Calculated properties

MnV2O7 [C2], element: H by r2SCAN+U -> calculated Eg after H filling 1.71 eV
LuZnIn [P-62m], element: H by DFT (r2SCAN) -> calculated Eg after H filling 0.00 eV
MgNi4In [F-43m, no. 216], element: H by DFT (r2SCAN) -> calculated Eg after H filling 0.00 eV